First-principles data

| Compound | Case | Functional | Result |
|---|---|---|---|
| gas-phase oxygen transfer Rh(hfac)(CO) + N2O → RhO(hfac)(CO) + N2 | hfac: hexafluoroacetylacetonate | ωB97X-D3(BJ) | first reactant's Hirshfeld charge on rhodium 0.31 e; second reactant's reacting N–O bond length 1.18 Å; MBO(N–O) for the reacting bond in the second reactant 1.74; Hirshfeld charge q(N) at the reaction centre of the second reactant 0.22 e |
| gas-phase oxidative addition RhCp(CO) + H2S → RhHCp(SH)(CO) | - | ωB97X-D3(BJ) | first reactant's Hirshfeld charge on rhodium 0.22 e; second reactant's reacting S–H bond length 1.34 Å; MBO(S–H) for the reacting bond in the second reactant 0.99; Hirshfeld (stockholder) charge of sulfur in the second reactant -0.13 e |